Computed values

| formula | symmetry | theory | result |
|---|---|---|---|
| tetragonal LaTaN2S | P4mm, #99 | r2SCAN meta-GGA | n(La 5d) per atom summed over filled states 1.4; band center ε_5d − E_VBM of occupied La states -2.95 eV; n(La 4f) per atom summed over filled states 0.2; band center ε_4f − E_VBM of occupied La states -1.77 eV; n(Ta 5d) per atom summed over filled states 2.7; band center ε_5d − E_VBM of occupied Ta states -3.55 eV |
| orthorhombic Ti3Rh | Cmcm, #63 | r2SCAN meta-GGA | n(Ti 3d) per atom summed over filled states 2.9; centre of gravity of the occupied Ti 3d states with respect to the Fermi energy -1.67 eV; n(Rh 4d) per atom summed over filled states 8.3; centre of gravity of the occupied Rh 4d states with respect to the Fermi energy -3.39 eV |